DFT results

Calculations on the (100) surface of tetragonal AcCo2Si2 in #129 with r2SCAN yield a WF of 3.65 eV.